Relaxed structures from a DFT study of interstitial Ar at the Lomer edge dislocation in Si (Fd-3m)

They can include metastable forms and reference structures, such as a clean host or a free molecule. Learned potentials proposed many of the starting structures, and made any amorphous part.

The defect in the dipole's cell (ArSi560), relaxed in r2SCAN:
561
Lattice="19.118 -19.3038 -1.9265 19.1181 19.3038 1.9234 0 0 15.3992" pbc="T T T"
Si 19.2 -17.248 -0.001
Si 21.216 -15.868 -0.002
Si 17.394 -15.837 0
Si 15.897 -11.672 0.004
Si 19.63 -11.737 -0.001
Si 23.466 -11.738 -0.001
Si 12.128 -11.547 0.003
Si 25.445 -10.378 -0.001
Si 10.193 -10.287 0.001
Si 14.052 -10.286 0.001
Si 17.786 -10.314 0.001
Si 21.552 -10.346 -0.001
Si 8.273 -6.47 -0.001
Si 12.114 -6.47 -0.001
Si 15.825 -6.307 -0.001
Si 19.528 -6.193 -0.002
Si 23.39 -6.174 0.001
Si 27.333 -6.066 0.01
Si 31.292 -6.067 0.011
Si 10.193 -5.237 -0.001
Si 6.49 -5.022 -0.001
Si 13.897 -5.022 -0.001
Si 17.576 -4.814 -0.002
Si 21.391 -4.806 -0.002
Si 25.279 -4.748 0.003
Si 33.346 -4.75 0.003
Si 9.003 -1.246 -0.001
Si 11.384 -1.246 -0.001
Si 5.413 -0.766 0
Si 14.973 -0.765 -0.001
Si 1.544 -0.709 0
Si 18.843 -0.709 -0.001
Si 22.713 -0.664 0
Si 35.911 -0.663 -0.001
Si 26.642 -0.537 0.008
Si 31.982 -0.537 0.007
Si 29.313 -4.65 0.057
Si 18.849 -18.592 1.923
Si 17.582 -14.481 1.923
Si 21.393 -14.499 1.922
Si 19.533 -13.105 1.923
Si 23.393 -13.142 1.922
Si 15.826 -12.99 1.924
Si 10.194 -9.006 1.924
Si 14.051 -9.001 1.924
Si 17.785 -8.978 1.924
Si 21.549 -8.957 1.924
Si 25.441 -8.949 1.928
Si 29.312 -8.938 1.924
Si 8.261 -7.743 1.924
Si 12.125 -7.742 1.924
Si 15.895 -7.617 1.924
Si 19.628 -7.559 1.923
Si 23.466 -7.575 1.925
Si 27.365 -7.504 1.932
Si 10.193 -3.992 1.924
Si 6.583 -3.722 1.925
Si 13.804 -3.721 1.924
Si 17.387 -3.458 1.923
Si 21.213 -3.436 1.923
Si 25.159 -3.344 1.923
Si 33.465 -3.345 1.924
Si 29.313 -3.122 1.927
Si 8.505 -2.478 1.924
Si 11.882 -2.478 1.924
Si 4.986 -2.098 1.925
Si 15.4 -2.097 1.923
Si 19.196 -2.052 1.923
Si 23.053 -2.02 1.923
Si 35.571 -2.02 1.922
Si 27.054 -1.896 1.924
Si 31.57 -1.896 1.923
Si 7.939 1.893 1.924
Si 12.447 1.892 1.924
Si 3.939 2.02 1.925
Si 16.448 2.02 1.924
Si 20.305 2.055 1.924
Si 24.098 2.106 1.927
Si 34.527 2.107 1.926
Si 27.624 2.479 1.918
Si 31.001 2.478 1.919
Si 10.193 3.107 1.924
Si 6.044 3.34 1.924
Si 14.342 3.339 1.924
Si 18.289 3.436 1.924
Si 22.112 3.466 1.926
Si 25.7 3.724 1.923
Si 32.924 3.725 1.922
Si 29.313 3.995 1.922
Si 8.256 7.477 1.925
Si 12.131 7.477 1.925
Si 16.039 7.564 1.925
Si 19.876 7.566 1.925
Si 23.608 7.632 1.928
Si 27.377 7.756 1.927
Si 10.194 8.918 1.925
Si 14.06 8.925 1.926
Si 17.954 8.956 1.925
Si 21.719 8.99 1.926
Si 25.453 9.016 1.926
Si 23.68 12.996 1.923
Si 16.116 13.129 1.928
Si 19.977 13.11 1.924
Si 18.114 14.497 1.924
Si 21.929 14.489 1.923
Si 19.2 -17.248 3.847
Si 21.216 -15.868 3.847
Si 17.394 -15.837 3.846
Si 15.897 -11.672 3.844
Si 19.628 -11.738 3.847
Si 23.464 -11.742 3.847
Si 12.128 -11.548 3.844
Si 25.442 -10.385 3.847
Si 10.193 -10.287 3.847
Si 14.052 -10.287 3.846
Si 17.786 -10.314 3.846
Si 21.55 -10.349 3.847
Si 8.272 -6.47 3.85
Si 12.114 -6.469 3.849
Si 15.826 -6.307 3.849
Si 19.53 -6.193 3.848
Si 23.394 -6.17 3.848
Si 27.347 -6.044 3.847
Si 31.278 -6.044 3.847
Si 10.193 -5.237 3.849
Si 6.489 -5.022 3.849
Si 13.897 -5.021 3.849
Si 17.577 -4.814 3.848
Si 21.394 -4.806 3.848
Si 25.286 -4.743 3.847
Si 33.338 -4.744 3.848
Si 29.312 -4.58 3.848
Si 9.002 -1.245 3.849
Si 11.384 -1.246 3.849
Si 5.411 -0.766 3.85
Si 14.975 -0.765 3.848
Si 1.54 -0.709 3.85
Si 18.847 -0.709 3.848
Si 22.721 -0.666 3.848
Si 35.903 -0.666 3.847
Si 26.667 -0.546 3.848
Si 31.958 -0.545 3.847
Si 7.545 0.543 3.849
Si 12.841 0.543 3.849
Si 3.604 0.667 3.85
Si 16.783 0.667 3.848
Si 20.656 0.711 3.848
Si 24.528 0.768 3.848
Si 34.097 0.769 3.847
Si 28.121 1.248 3.846
Si 30.504 1.248 3.848
Si 10.193 4.567 3.849
Si 6.169 4.737 3.849
Si 14.218 4.736 3.849
Si 18.112 4.805 3.848
Si 21.925 4.822 3.848
Si 25.608 5.026 3.848
Si 33.015 5.026 3.847
Si 29.312 5.239 3.847
Si 8.231 6.029 3.849
Si 12.155 6.028 3.849
Si 16.111 6.161 3.849
Si 19.973 6.197 3.848
Si 23.679 6.313 3.848
Si 27.391 6.475 3.848
Si 31.233 6.476 3.847
Si 21.721 10.326 3.848
Si 25.454 10.302 3.848
Si 19.876 11.744 3.849
Si 23.61 11.686 3.848
Si 22.118 15.844 3.849
Si 18.292 15.868 3.849
Si 20.309 17.251 3.848
Si 17.957 10.344 3.851
Si 14.065 10.354 3.854
Si 16.04 11.727 3.852
Si 12.14 11.799 3.858
Si 18.854 -18.591 5.773
Si 17.585 -14.478 5.768
Si 21.395 -14.498 5.772
Si 19.535 -13.104 5.771
Si 23.394 -13.141 5.773
Si 15.835 -12.981 5.767
Si 10.194 -9.009 5.773
Si 14.05 -9.006 5.772
Si 17.783 -8.981 5.772
Si 21.548 -8.958 5.771
Si 25.441 -8.949 5.767
Si 29.312 -8.938 5.77
Si 8.261 -7.745 5.774
Si 12.125 -7.745 5.773
Si 15.893 -7.62 5.773
Si 19.626 -7.561 5.772
Si 23.465 -7.576 5.77
Si 27.365 -7.504 5.763
Si 10.193 -3.992 5.774
Si 6.583 -3.722 5.774
Si 13.804 -3.721 5.774
Si 17.387 -3.458 5.773
Si 21.213 -3.436 5.773
Si 25.159 -3.344 5.771
Si 33.465 -3.345 5.772
Si 29.313 -3.122 5.768
Si 8.504 -2.478 5.774
Si 11.882 -2.478 5.774
Si 4.986 -2.099 5.775
Si 15.4 -2.097 5.773
Si 19.196 -2.052 5.773
Si 23.053 -2.019 5.773
Si 35.571 -2.019 5.772
Si 27.054 -1.896 5.772
Si 31.57 -1.896 5.771
Si 7.939 1.893 5.774
Si 12.447 1.892 5.774
Si 3.938 2.02 5.774
Si 16.449 2.02 5.773
Si 20.306 2.055 5.772
Si 24.098 2.106 5.769
Si 34.527 2.107 5.767
Si 27.624 2.479 5.775
Si 31.001 2.478 5.777
Si 10.193 3.106 5.774
Si 6.044 3.34 5.774
Si 14.342 3.339 5.774
Si 18.289 3.435 5.773
Si 22.112 3.466 5.771
Si 25.7 3.724 5.772
Si 32.924 3.725 5.772
Si 29.313 3.994 5.773
Si 8.256 7.475 5.774
Si 12.131 7.474 5.774
Si 16.041 7.56 5.774
Si 19.878 7.564 5.772
Si 23.608 7.631 5.768
Si 27.377 7.756 5.768
Si 10.194 8.915 5.774
Si 14.063 8.918 5.774
Si 17.955 8.953 5.773
Si 21.719 8.989 5.771
Si 25.453 9.016 5.77
Si 23.679 12.997 5.773
Si 16.112 13.133 5.774
Si 19.975 13.11 5.774
Si 18.111 14.497 5.774
Si 21.927 14.489 5.774
Si 29.313 -4.65 7.639
Si 19.204 -17.246 7.697
Si 21.219 -15.867 7.698
Si 17.402 -15.83 7.693
Si 15.896 -11.674 7.696
Si 19.629 -11.739 7.697
Si 23.466 -11.738 7.696
Si 12.127 -11.55 7.697
Si 25.445 -10.378 7.696
Si 10.193 -10.288 7.698
Si 14.051 -10.289 7.697
Si 17.785 -10.315 7.697
Si 21.551 -10.347 7.697
Si 8.273 -6.472 7.699
Si 12.114 -6.471 7.698
Si 15.824 -6.309 7.698
Si 19.527 -6.194 7.697
Si 23.39 -6.174 7.694
Si 27.333 -6.066 7.685
Si 31.292 -6.067 7.684
Si 10.193 -5.238 7.699
Si 6.49 -5.023 7.699
Si 13.897 -5.022 7.698
Si 17.575 -4.815 7.698
Si 21.39 -4.807 7.697
Si 25.279 -4.748 7.692
Si 33.346 -4.749 7.692
Si 9.003 -1.246 7.699
Si 11.384 -1.246 7.699
Si 5.413 -0.766 7.699
Si 14.973 -0.765 7.698
Si 1.544 -0.709 7.699
Si 18.843 -0.709 7.698
Si 22.713 -0.664 7.696
Si 35.911 -0.663 7.695
Si 26.643 -0.537 7.688
Si 31.982 -0.537 7.688
Si 7.546 0.543 7.699
Si 12.84 0.544 7.699
Si 3.606 0.668 7.699
Si 16.78 0.668 7.698
Si 20.651 0.713 7.697
Si 24.516 0.777 7.694
Si 34.109 0.778 7.692
Si 28.118 1.244 7.703
Si 30.507 1.244 7.704
Si 10.193 4.567 7.699
Si 6.169 4.737 7.699
Si 14.217 4.736 7.699
Si 18.111 4.805 7.698
Si 21.921 4.825 7.694
Si 25.598 5.04 7.687
Si 33.026 5.041 7.686
Si 29.312 5.26 7.685
Si 8.231 6.029 7.699
Si 12.155 6.029 7.699
Si 16.11 6.161 7.699
Si 19.971 6.199 7.697
Si 23.671 6.322 7.692
Si 27.386 6.484 7.692
Si 31.238 6.484 7.691
Si 17.958 10.343 7.697
Si 21.723 10.322 7.697
Si 25.455 10.297 7.697
Si 14.065 10.354 7.694
Si 16.04 11.727 7.696
Si 19.878 11.742 7.698
Si 23.612 11.683 7.697
Si 12.14 11.799 7.69
Si 22.118 15.844 7.698
Si 18.292 15.868 7.699
Si 20.309 17.251 7.698
Si 29.315 -3.224 9.533
Si 18.864 -18.59 9.623
Si 17.583 -14.479 9.623
Si 21.396 -14.497 9.623
Si 19.535 -13.104 9.623
Si 23.396 -13.139 9.622
Si 15.832 -12.983 9.623
Si 10.194 -9.009 9.623
Si 14.05 -9.007 9.623
Si 17.783 -8.981 9.623
Si 21.549 -8.957 9.622
Si 25.443 -8.944 9.62
Si 29.312 -8.936 9.621
Si 8.261 -7.746 9.624
Si 12.125 -7.745 9.623
Si 15.893 -7.621 9.623
Si 19.626 -7.561 9.622
Si 23.467 -7.573 9.621
Si 27.369 -7.499 9.62
Si 10.193 -3.993 9.624
Si 6.585 -3.723 9.624
Si 13.802 -3.723 9.623
Si 17.38 -3.459 9.623
Si 21.198 -3.437 9.622
Si 25.12 -3.351 9.616
Si 33.505 -3.352 9.616
Si 8.505 -2.478 9.623
Si 11.881 -2.479 9.624
Si 4.991 -2.098 9.624
Si 15.395 -2.097 9.623
Si 19.186 -2.052 9.623
Si 23.031 -2.017 9.622
Si 35.593 -2.017 9.621
Si 26.989 -1.904 9.596
Si 31.635 -1.906 9.595
Si 7.94 1.893 9.624
Si 12.446 1.893 9.624
Si 3.941 2.021 9.624
Si 16.446 2.021 9.623
Si 20.302 2.057 9.622
Si 24.087 2.118 9.613
Si 34.538 2.119 9.612
Si 27.609 2.526 9.596
Si 31.017 2.526 9.597
Si 10.193 3.107 9.624
Si 6.045 3.341 9.624
Si 14.341 3.34 9.624
Si 18.286 3.437 9.623
Si 22.104 3.473 9.619
Si 25.68 3.748 9.613
Si 32.945 3.749 9.612
Si 29.313 4.022 9.609
Si 8.256 7.477 9.623
Si 12.131 7.477 9.623
Si 16.039 7.564 9.623
Si 19.878 7.564 9.623
Si 23.609 7.629 9.621
Si 27.379 7.753 9.621
Si 10.194 8.918 9.623
Si 14.06 8.925 9.622
Si 17.954 8.955 9.623
Si 21.72 8.988 9.622
Si 25.454 9.014 9.622
Si 23.681 12.994 9.622
Si 16.117 13.128 9.62
Si 19.977 13.109 9.623
Si 18.115 14.497 9.623
Si 21.929 14.488 9.623
Si 19.204 -17.246 11.549
Si 21.22 -15.866 11.548
Si 19.629 -11.738 11.548
Si 23.467 -11.737 11.547
Si 12.127 -11.55 11.55
Si 25.446 -10.376 11.547
Si 10.194 -10.288 11.549
Si 14.052 -10.289 11.549
Si 17.786 -10.315 11.549
Si 21.552 -10.346 11.547
Si 8.273 -6.472 11.549
Si 12.114 -6.472 11.548
Si 15.824 -6.309 11.548
Si 19.526 -6.194 11.547
Si 23.391 -6.171 11.547
Si 27.342 -6.056 11.547
Si 31.283 -6.056 11.547
Si 10.193 -5.238 11.549
Si 6.491 -5.023 11.549
Si 13.896 -5.023 11.548
Si 17.574 -4.814 11.548
Si 21.389 -4.806 11.547
Si 25.279 -4.743 11.547
Si 33.345 -4.744 11.547
Si 29.313 -4.622 11.547
Ar 29.312 -1.3 11.549
Si 9.003 -1.246 11.548
Si 11.383 -1.246 11.549
Si 5.416 -0.766 11.549
Si 14.97 -0.765 11.548
Si 1.552 -0.709 11.549
Si 18.835 -0.708 11.548
Si 22.696 -0.663 11.548
Si 35.927 -0.663 11.546
Si 26.586 -0.479 11.547
Si 32.038 -0.48 11.547
Si 7.548 0.544 11.549
Si 12.838 0.544 11.549
Si 3.611 0.668 11.549
Si 16.775 0.668 11.548
Si 20.641 0.714 11.548
Si 24.478 0.8 11.548
Si 34.147 0.801 11.546
Si 28.075 1.356 11.546
Si 30.549 1.356 11.547
Si 10.193 4.568 11.549
Si 6.17 4.738 11.549
Si 14.217 4.737 11.549
Si 18.109 4.807 11.548
Si 21.923 4.824 11.548
Si 25.602 5.037 11.547
Si 33.022 5.037 11.547
Si 29.312 5.251 11.547
Si 8.231 6.031 11.549
Si 12.155 6.031 11.549
Si 16.109 6.164 11.549
Si 19.971 6.199 11.548
Si 23.674 6.32 11.547
Si 27.389 6.481 11.547
Si 31.235 6.482 11.546
Si 17.957 10.345 11.548
Si 21.722 10.322 11.548
Si 25.455 10.296 11.547
Si 14.063 10.359 11.547
Si 16.039 11.73 11.548
Si 19.878 11.742 11.548
Si 23.612 11.683 11.547
Si 12.137 11.804 11.547
Si 22.124 15.843 11.548
Si 18.307 15.867 11.548
Si 20.319 17.252 11.548
Si 17.402 -15.83 11.552
Si 15.897 -11.674 11.55
Si 18.854 -18.591 13.473
Si 17.586 -14.477 13.477
Si 21.396 -14.497 13.473
Si 19.536 -13.103 13.474
Si 23.396 -13.139 13.472
Si 15.835 -12.981 13.479
Si 10.194 -9.009 13.474
Si 14.05 -9.006 13.474
Si 17.783 -8.981 13.474
Si 21.549 -8.956 13.473
Si 25.443 -8.944 13.474
Si 29.312 -8.936 13.473
Si 8.261 -7.745 13.474
Si 12.125 -7.745 13.474
Si 15.893 -7.62 13.474
Si 19.627 -7.56 13.473
Si 23.467 -7.573 13.473
Si 27.369 -7.499 13.474
Si 10.193 -3.993 13.473
Si 6.585 -3.722 13.474
Si 13.802 -3.722 13.473
Si 17.38 -3.459 13.472
Si 21.199 -3.436 13.472
Si 25.12 -3.351 13.478
Si 33.505 -3.352 13.479
Si 8.505 -2.478 13.473
Si 11.881 -2.479 13.474
Si 4.991 -2.098 13.474
Si 15.395 -2.097 13.473
Si 19.186 -2.052 13.472
Si 23.031 -2.017 13.473
Si 35.592 -2.017 13.472
Si 26.989 -1.905 13.499
Si 31.635 -1.906 13.499
Si 7.94 1.894 13.474
Si 12.446 1.893 13.474
Si 3.941 2.021 13.475
Si 16.446 2.021 13.474
Si 20.301 2.058 13.474
Si 24.087 2.118 13.482
Si 34.537 2.119 13.481
Si 27.608 2.526 13.496
Si 31.016 2.525 13.497
Si 10.193 3.108 13.474
Si 6.045 3.341 13.474
Si 14.341 3.34 13.474
Si 18.285 3.437 13.474
Si 22.104 3.473 13.478
Si 25.679 3.748 13.482
Si 32.945 3.749 13.481
Si 29.312 4.022 13.485
Si 8.256 7.478 13.474
Si 12.131 7.478 13.474
Si 16.038 7.565 13.474
Si 19.877 7.565 13.474
Si 23.609 7.629 13.474
Si 27.379 7.753 13.474
Si 10.194 8.919 13.474
Si 14.059 8.927 13.474
Si 17.954 8.956 13.474
Si 21.72 8.988 13.473
Si 25.454 9.014 13.473
Si 23.681 12.994 13.472
Si 16.115 13.132 13.474
Si 19.978 13.109 13.473
Si 18.116 14.497 13.473
Si 21.93 14.488 13.473
Si 29.314 -3.225 13.562
Si 7.546 0.543 15.399
Si 12.839 0.544 15.398
Si 3.606 0.668 15.399
Si 16.78 0.668 15.398
Si 20.651 0.713 15.398
Si 24.515 0.777 15.402
Si 34.109 0.778 15.401
Si 28.118 1.244 15.39
Si 30.506 1.244 15.391
Si 10.193 4.568 15.399
Si 6.17 4.738 15.399
Si 14.217 4.737 15.399
Si 18.109 4.807 15.399
Si 21.92 4.825 15.403
Si 25.598 5.04 15.407
Si 33.026 5.04 15.407
Si 29.312 5.26 15.409
Si 8.231 6.031 15.399
Si 12.155 6.03 15.399
Si 16.109 6.164 15.399
Si 19.97 6.2 15.4
Si 23.67 6.322 15.403
Si 27.386 6.484 15.402
Si 31.238 6.485 15.401
Si 17.956 10.345 15.399
Si 21.722 10.323 15.399
Si 25.455 10.297 15.398
Si 14.062 10.359 15.401
Si 16.039 11.73 15.399
Si 19.878 11.742 15.398
Si 23.612 11.683 15.398
Si 12.137 11.804 15.401
Si 22.124 15.844 15.398
Si 18.307 15.867 15.398
Si 20.319 17.252 15.397
